First-principles data

We ran HSE06 on a (001)-oriented surface of Au2Ag (I4/mmm) (d_slab = 18.4 Å) and found that its work function is 4.88 eV.

We ran WC on a (010)-oriented surface of Mg4La2PtPd (Amm2) (d_slab = 10.7 Å) and found that its work function is 2.63 eV.

We ran r2SCAN+SOC on a (100)-oriented surface of YSc2Sb3 (I4/mmm) (d_slab = 8.4 Å) and found that its work function is 4.08 eV.

We ran HSE06 on a (001) slab of SrNi2In2 (slab thickness of about 10 Å, surface indexed in the ordered cell) and found that its work function is 3.91 eV.

When a (110)-oriented surface of YbAu2 (I4/mmm) (d_slab = 10.3 Å) is calculated with r2SCAN, the work function is 3.46 eV.

When a (110) slab of Sc2FePt (film thickness ~11 Å) is calculated with HSE06 (remark: doubtful: the result may owe much to the strain of another method's geometry), the work function is 4.13 eV.

We ran r2SCAN on the (110) surface of Mg4AgGa5 (P4/mmm) (8.4 Å film) and found that its work function is 3.92 eV.

When a (11-20)-oriented surface of Hf2CoCuGe2 (P3m1) (d_slab = 4.1 Å) is calculated with r2SCAN, the work function is 4.33 eV.

When a (10-11)-oriented surface of Ta6Ru7 (R-3m) (d_slab = 13.1 Å) is calculated with PBEsol, the work function is 4.26 eV.

We ran r2SCAN+D3(BJ)-ATM on a (100)-oriented surface of LaAg2Al2 (P4/nmm) (d_slab = 8.8 Å) and found that its work function is 3.83 eV.

We ran LDA on the (10-10) surface of TiPo (P63/mmc) (9.7 Å film) and found that its work function is 3.92 eV.

We ran rev-vdW-DF2 on a (101)-oriented surface of MnFe2Al3 (P4/mmm) (d_slab = 10.8 Å) and found that its work function is 4.26 eV.

We ran N12 on a (311)-oriented surface of PtIn2 (Fm-3m) (d_slab = 5.8 Å) and found that its work function is 3.97 eV.

When a (11-20)-oriented surface of LaNiGa (P6_3/mmc) (d_slab = 4.3 Å) is calculated with HSEsol, the work function is 3.56 eV.

When a (001)-oriented surface of LaZrAs (P4/nmm) (d_slab = 8.2 Å) is calculated with HSE06, the work function is 2.55 eV.

When a (10-10)-oriented surface of Ca3PdIn3Sn2 (P-62m) (d_slab = 19.6 Å) is calculated with r2SCAN+D3(BJ)-ATM, the work function is 3.48 eV.

We ran PBEsol on a (100)-oriented surface of Ta4MoC4 (I4/m) (d_slab = 10.4 Å) and found that its work function is 3.72 eV.

When a (001) slab of SrNi2Ga2 (~9 Å thick, indexed on the ordered crystal's axes, outermost Ni replaced by Rh) is calculated with r2SCAN, the work function is 3.49 eV.

We ran PBEsol on a (11-20)-oriented surface of La2Pt3PdSn2 (P3m1) (d_slab = 9.2 Å) and found that its work function is 3.75 eV.

When the (10-10) surface of Pt3B2 (R-3c) (3.4 Å film) is calculated with PBEsol, the work function is 5.13 eV.

We ran PBEsol+D3(BJ) on a (100)-oriented surface of AlB2P2As (I-4m2) (d_slab = 6.9 Å) and found that its work function is 4.93 eV.

We ran r2SCAN on a (100) slab of MgHfBi (~11 Å slab cut parallel to {110} of the tetragonal parent structure, with Al occupying the outermost Mg sites) and found that its work function is 4.16 eV.

We ran r2SCAN on a (110) slab of Mn2FeGa (ca. 8 Å thick, outermost gallium exchanged for tin) (remark: doubtful) and found that its work function is 4.48 eV.

We ran HSE12s on a (110)-oriented surface of Ti3Rh2Pd (P4/mmm) (d_slab = 8.2 Å) and found that its work function is 4.17 eV.